First-principles data

hybrid DFT (HSE06) predicts that a neutral Ru vacancy (site 1 of 3) in TiRu5Al4 (P4/mmm) (40-atom cell) (remark: doubtful) has a density of states within about 0.4 eV of the Fermi level of 0.456 states/eV per atom.
DFT (r2SCAN) gives Ru substituting for Co in La5Co2Sn (Fmmm) (1 in 8) a density of states within about 0.4 eV of the Fermi level of 0.910 states/eV per atom.
SCAN+rVV10 predicts that an Al_{Pt}× center in AlPtRh₂ (No. 119) (supercell size: 32 atoms) has a density of states within about 0.4 eV of the Fermi level of 0.805 states/eV per atom.
DFT (r2SCAN) gives a neutral H interstitial in Zr4C3O (Cmmm) (32-atom cell) a density of states within about 0.4 eV of the Fermi level of 0.239 states/eV per atom.
DFT (r2SCAN) gives Ti substituting for Ta (site 1 of 2) in HfTa2MoC3 (R3m) (1 in 8) a density of states within about 0.4 eV of the Fermi level of 0.292 states/eV per atom.
hybrid DFT (HSE06) predicts that Te substituting for P in Ca5SbP2 (Fmmm) (1 in 8) has a density of states within about 0.4 eV of the Fermi level of 0.250 states/eV per atom.
TM predicts that a Mg_{Fe} center in isoferroplatinum (Pt₃Fe) (1 out of 8) (remark: not the ground state) has a density of states within about 0.4 eV of the Fermi level of 0.892 states/eV per atom, a spin polarisation near the Fermi level of -27.75 %, a net spin moment of the cell of 30.47 μB and a largest spin moment on one atom of 3.273 μB.
r2SCAN-L predicts that a Ti_{Zr} center in Al₃Zr₂ (No. 43) (1 out of 12) has a density of states within about 0.4 eV of the Fermi level of 0.578 states/eV per atom.
r2SCAN+SOC predicts that Re substituting for Pd (site 2 of 2) in D022 TaPd3 (I4/mmm) (16.7% Re) has a density of states within about 0.4 eV of the Fermi level of 0.765 states/eV per atom.
DFT (PBEsol) predicts that a Bi_{Cu} center in CuBa₂O₃ (No. 71) (x_Bi = 11.1%) (remark: doubtful: the cells may differ in a second way, such as a distortion that only some of them made, so their differences needn't come from the stated change) has a density of states within about 0.4 eV of the Fermi level of 0.141 states/eV per atom.
DFT (PBEsol) predicts that Cu₂YO₄ (No. 15) (remark: doubtful: it relaxed to a cell whose proportions differ from the given one's by over 8%) has a density of states within about 0.4 eV of the Fermi level of 0.391 states/eV per atom, a spin polarisation near the Fermi level of 24.93 % and a largest spin moment on one atom of 0.246 μB.
DFT (r2SCAN) gives a Nᵢ× center in SnPd₅Mg₆ (No. 12) (supercell size: 24 atoms) a density of states within about 0.4 eV of the Fermi level of 0.299 states/eV per atom.
DFT (PBEsol) gives a neutral Sn vacancy (site 6 of 6) in Sn6Ge9Si (Cm) (32-atom cell) (remark: doubtful: it relaxed to a cell whose proportions differ from the given one's by over 8%) a density of states within about 0.4 eV of the Fermi level of 0.237 states/eV per atom.
r2SCAN+SOC predicts that a Vac_{Si}× center in AlLuSi (No. 63) (supercell size: 36 atoms) has a density of states within about 0.4 eV of the Fermi level of 0.291 states/eV per atom.
hybrid DFT (HSE06) predicts that InAu₂Mg₃Ge₃ (No. 8) has a density of states within about 0.4 eV of the Fermi level of 0.267 states/eV per atom.
MS-PBEl gives a Ta_{Ir} center in MoIrO₅ (No. 38) (1 out of 4) (remark: doubtful) a density of states within about 0.4 eV of the Fermi level of 0.334 states/eV per atom.
hybrid DFT (HSE06) gives a neutral O interstitial in TiNbPdZn (P4mm) (32-atom cell) a density of states within about 0.4 eV of the Fermi level of 0.490 states/eV per atom.
OFR2 predicts that a Sn_{Ta} center in L12 Rh₃Ta (1 out of 8) has a density of states within about 0.4 eV of the Fermi level of 0.647 states/eV per atom.
hybrid DFT (HSE06) predicts that a Sb_{Si} center (site 3 of 9) in SnSi₃ (No. 156) (1 out of 27) has a density of states within about 0.4 eV of the Fermi level of 0.152 states/eV per atom.
r2SCAN+SOC predicts that a Sb_{Si} center in CuAg₂SiS₄ (No. 82) (1 out of 4) has a density of states within about 0.4 eV of the Fermi level of 0.540 states/eV per atom.
DFT (PBEsol) predicts that MgIrRhAl (F-43m) has a density of states within about 0.4 eV of the Fermi level of 0.325 states/eV per atom.
DFT (PBEsol) gives a Zn_{Nb} center in A15 Nb₃Ge (1 out of 24) a density of states within about 0.4 eV of the Fermi level of 0.893 states/eV per atom.
DFT (r2SCAN) predicts that Pt₃Ni₃Co₄ (No. 65) has a density of states within about 0.4 eV of the Fermi level of 0.822 states/eV per atom, a spin polarisation near the Fermi level of -64.04 %, a shear modulus (Hill average) of 87.76 GPa, a Young's modulus (Hill average) of 233.1 GPa, a largest spin moment on one atom of 2.098 μB and an energy of mixing from Co2Pt3 and Co2Ni3 in the I4/mmm structure of -28.58 meV/atom.
hybrid DFT (HSE06) predicts that a Cd_{Au} center (11-fold site) in Ag₇Au₄ (No. 187) (1 out of 16) has a density of states within about 0.4 eV of the Fermi level of 0.247 states/eV per atom.
DFT (r2SCAN) gives an As_{Bi} center in Bi₂Sn₂Au₃ (No. 12) (x_As = 25%) a density of states within about 0.4 eV of the Fermi level of 0.400 states/eV per atom.
DFT (PBEsol) predicts that a Vac_{Co}× center in Co₂NiTe₄ (No. 141) (supercell size: 28 atoms) has a density of states within about 0.4 eV of the Fermi level of 0.525 states/eV per atom.
hybrid DFT (HSE06) gives a Vac_{Mg}× center (site 1 of 3) in BiRh₆Mg₅ (No. 12) (supercell size: 36 atoms) a density of states within about 0.4 eV of the Fermi level of 0.323 states/eV per atom.
DFT (r2SCAN) predicts that a Pb_{As} center (site 1 of 3) in Ni₃IrY₂As₄ (No. 115) (1 out of 16) has a density of states within about 0.4 eV of the Fermi level of 0.496 states/eV per atom.
DFT (LDA) predicts that CoCu4Al2 (R-3m) has a density of states within about 0.4 eV of the Fermi level of 0.549 states/eV per atom, a spin polarisation near the Fermi level of -3.42 % and a largest spin moment on one atom of 0.142 μB.
HISS gives a Fe_{V} center in V₂Ti₃ZrC₆ (No. 12) (1 out of 6) (remark: doubtful: the cell isn't fully relaxed) a density of states within about 0.4 eV of the Fermi level of 0.140 states/eV per atom, a spin polarisation near the Fermi level of 16.60 %, a net spin moment of the cell of 4.747 μB and a largest spin moment on one atom of 2.662 μB.
vdW-DF-cx gives a Nᵢ× center in Mg₁₄SiSb (No. 187) (supercell size: 32 atoms) a density of states within about 0.4 eV of the Fermi level of 0.356 states/eV per atom.
DFT (r2SCAN) gives Ru₃GdB₂ (No. 191) a density of states within about 0.4 eV of the Fermi level of 0.633 states/eV per atom, a spin polarisation near the Fermi level of 17.92 % and a largest spin moment on one atom of 7.190 μB.